bismuth iron aluminum oxide Bi2FeAlO6 in R-3, No. 148, (0001)-plane biaxial strain: -1%
functional: PBEsol
remark: doubtful
electron band mass: 2.80 mₑ

barium strontium hafnium oxide BaSrHf2O6 in P4/mmm, No. 123, +1% [001] uniaxial strain
functional: SCAN
electron band mass: 0.48 mₑ

alpha-lead(II) fluoride in Pnma, No. 62
functional: PBEsol
electron band mass: 0.88 mₑ

germanium(IV) bromide (GeBr4) in P21/c, No. 14, under an applied pressure of 1 GPa
functional: revTPSS
remark: doubtful
electron band mass: 0.82 mₑ

Ge1 N8 Si5 in Pm, No. 6, (001)-plane biaxial strain: +3%
functional: PBEsol
electron band mass: 0.48 mₑ

zinc tin oxide ZnSnO2 in P4mm, No. 99
functional: PBE
remark: doubtful
electron band mass: 0.32 mₑ

Hf3 N2 O3 in Cmcm, No. 63
functional: PBE
electron band mass: 0.90 mₑ

magnesium zinc oxide MgZnO2 in Pmn21, No. 31, +1% [010] uniaxial strain
functional: PBE
electron band mass: 0.28 mₑ

NaSnP in P63mc, +3% biaxial strain in the (10-10) plane
functional: AM05
electron band mass: 0.27 mₑ

Ge3SiO8 in P2/m, +2% biaxial strain in the (100) plane, other dimensions held
functional: LDA
electron band mass: 0.25 mₑ

Ge1 O8 Pb1 Si2 in P3, No. 143
functional: r2SCAN
electron band mass: 0.87 mₑ

Ge4 Si3 Sn1 in P-4m2, No. 115
functional: r2SCAN
electron band mass: 0.29 mₑ